Calculated properties

## WSi2, film with its surfaces parallel to the (101) planes, film thickness ~9 Å
DFT-PBE results
work function Φ: 5.06 eV

## TiTaRu2 (space group P4/mmm), (110) surface, 4.3 Å film
rev-vdW-DF2 results
work function Φ: 4.59 eV

## ZnSrPF, film with its surfaces parallel to the (100) planes, ≈8 Å thick, Zn → Ni substitution at the outermost Zn sites
optB88-vdW results
work function Φ: 4.00 eV

## Fe3Si(110) slab (space group Fm-3m, no. 225), 5.9 Å thick film
DFT-PBEsol results
work function Φ: 4.86 eV

## AgCo(11-20) slab (space group P-6m2, no. 187), 4.1 Å thick film
DFT-PBE results
work function Φ: 4.32 eV

## FeB-type HfSi (space group Pnma), (100) surface, 10.2 Å film
DFT-PBEsol results
work function Φ: 2.85 eV

## TiZrSi4(010) slab (space group Amm2, no. 38), 7.2 Å thick film
DFT-PBEsol results
work function Φ: 4.40 eV

## Sb2Te3, substitutional As on the Te site (6-fold site) in a sheet, doped with 8.33% arsenic, biaxially strained in-plane by -2%
DFT-PBE results
work function Φ: 4.86 eV

## Ta2C, film with its surfaces parallel to the (10-10) planes, ≈8 Å thick, Ta → W substitution at the outermost Ta sites
DFT (LDA) results
work function Φ: 3.79 eV

## RuNiSi2 (space group P4/mmm), (110) surface, 8.2 Å film
RPBE results
work function Φ: 4.47 eV

## Ti2SiGe(010) slab (space group P-6m2, no. 187), 7.0 Å thick film
optB88-vdW results
work function Φ: 3.26 eV

## W, (001) film, about 14 Å thick, with Mo for the outermost W
DFT-PBE results
work function Φ: 3.86 eV

## Pb2Pd(101) slab (space group I4/mcm, no. 140), 11.3 Å thick film
DFT-r2SCAN results
work function Φ: 4.04 eV

## TiSe2, 2D sheet, biaxial strain ε∥ = +3%
WC results
work function Φ: 5.35 eV

## Ru, film with its surfaces parallel to the (001) planes, ≈9 Å thick, Ru → Ir substitution at the outermost Ru sites
DFT-PBE results
work function Φ: 5.39 eV

## α-Al(001) slab, 10.0 Å thick film
MS2 results
work function Φ: 4.31 eV
experiment: work function 4.41 eV (fcc, (001) face)